Calculated properties

Hg$_{3}$PaS$_{2}$Cl$_{6}$ in C2/m / r²SCAN+rVV10 / d$_{NN}$(Hg–S): 2.43 Å / d$_{NN}$(Pa–Cl): 2.62 Å
C₁₃H₁₃AgN₂O₂S in P1̄, no. 2 / r²SCAN+rVV10 / d$_{NN}$(C–H): 1.08 Å / d$_{NN}$(C–N): 1.34 Å / d$_{NN}$(C–C): 1.38 Å / d$_{NN}$(O–S): 1.45 Å / d$_{NN}$(Ag–N): 2.12 Å
B2 ScAg / DFT (r2SCAN) / d$_{NN}$(Sc–Ag): 2.96 Å
Li$_{4}$Ce$_{3}$YSe$_{8}$ in R$\bar{3}$m / DFT (r2SCAN) / d$_{NN}$(Li–Se): 2.88 Å / d$_{NN}$(Y–Se): 2.89 Å / d$_{NN}$(Ce–Se): 2.96 Å
CsLiHfF$_{6}$ in P$\bar{3}$1c / DFT (r2SCAN) / d$_{NN}$(Hf–F): 2.00 Å / d$_{NN}$(Li–F): 2.05 Å / d$_{NN}$(Cs–F): 3.00 Å
Pd$_{3}$Zn$_{3}$Al in R$\bar{3}$m / DFT (r2SCAN) / d$_{NN}$(Pd–Al): 2.59 Å / d$_{NN}$(Pd–Zn): 2.59 Å
Fe$_{2}$RuZnN in P4/mmm / DFT (r2SCAN) / d$_{NN}$(Fe–N): 1.90 Å / d$_{NN}$(Ru–N): 2.01 Å / d$_{NN}$(Ru–Zn): 2.68 Å
PdAg$_{3}$Au$_{8}$ in P$\bar{1}$ / DFT (r2SCAN) / d$_{NN}$(Au–Au): 2.85 Å / d$_{NN}$(Pd–Ag): 2.87 Å / d$_{NN}$(Ag–Au): 2.88 Å
IrZnGe$_{2}$ in Cmcm / DFT (r2SCAN) / d$_{NN}$(Ge–Ge): 2.54 Å / d$_{NN}$(Ir–Zn): 2.55 Å
Hf$_{4}$IrAu in P4/mmm / DFT (r2SCAN) / d$_{NN}$(Hf–Ir): 2.83 Å / d$_{NN}$(Hf–Au): 2.96 Å
Sr$_{2}$Cu$_{15}$Ga$_{2}$ in R$\bar{3}$m / DFT (r2SCAN) / d$_{NN}$(Cu–Cu): 2.47 Å / d$_{NN}$(Ga–Ga): 2.53 Å / d$_{NN}$(Sr–Cu): 3.09 Å
NaLi2Sc3S6 in C2/m / DFT (r2SCAN) / d$_{NN}$(Sc–S): 2.56 Å / d$_{NN}$(Li–S): 2.67 Å / d$_{NN}$(Na–S): 2.76 Å
Cs$_{2}$CdTiS$_{4}$ in Fddd / r²SCAN+rVV10 / d$_{NN}$(Ti–S): 2.28 Å / d$_{NN}$(Cd–S): 2.51 Å / d$_{NN}$(Cs–S): 3.56 Å
CaMg$_{2}$Zn$_{6}$ in P6/mmm / DFT (r2SCAN) / d$_{NN}$(Zn–Zn): 2.47 Å / d$_{NN}$(Mg–Zn): 3.00 Å / d$_{NN}$(Ca–Zn): 3.05 Å
Ag$_{2}$PbMgF$_{6}$ in P2$_{1}$/c / DFT (r2SCAN) / d$_{NN}$(Mg–F): 1.98 Å / d$_{NN}$(Ag–F): 2.39 Å / d$_{NN}$(Pb–F): 2.42 Å
Ca$_{2}$Cu$_{2}$SbP in P$\bar{6}$m2 / DFT (r2SCAN) / d$_{NN}$(Cu–P): 2.45 Å / d$_{NN}$(Cu–Sb): 2.45 Å / d$_{NN}$(Ca–P): 3.10 Å